Computed values

formula & space group & theory & result \\
\hline
Ag2BFO2 & #63 & r2SCAN + SOC & spin splitting ΔEVB 0.00 meV; spin-splitting coefficient αVB 0.00 eV Å; spin splitting of the conduction band 0.00 meV; spin-splitting coefficient α for conduction electrons 0.00 eV Å \\
C18H14AuCl2PS & #2 & r2SCAN+rVV10 & electron effective mass 16.00 mₑ \\
AlBeInSe4 & #82 & r²SCAN & convex hull distance ΔE_hull 4 meV per atom; cohesive energy Ec 3.72 eV per atom; density ρ 4.60 g/cm³ \\
MgPd2PtO6 & Cmmm & r²SCAN & 4d orbital population per Pd atom (occupied states) 8.0; Pd 4d-band center vs. VBM (occupied states) -4.55 eV; 5d orbital population per Pt atom (occupied states) 8.1; Pt 5d-band center vs. VBM (occupied states) -3.31 eV; 2p orbital population per O atom (occupied states) 4.9; O 2p-band center vs. VBM (occupied states) -4.69 eV \\